Computed values

We ran r2SCAN meta-GGA on the point defect Re_Zn in cubic ordered Mg₀.₁₂₅Zn₀.₈₇₅Se (F-43m) (an ordered alloy, on the 4b site with 4 Se neighbours at a mean 2.47 Å) and found that its Bader charge of the Re atom in charge state +3 is 1.05 e, its Bader charge of the Re atom in charge state +2 is 0.95 e, its Bader charge of the Re atom in charge state +1 is 0.82 e and its Bader charge of the Re atom in charge state 0 is 0.74 e.